AsOF (Pnma); DFT-LDA (remark: doubtful: it includes the strain energy of another functional's geometry); energy relative to the P21 structure 2.32 meV/atom
M-type yttrium tantalate; SevenNet-0+D3(BJ) (machine-learned potential); energy relative to the P21 structure -80.46 meV/atom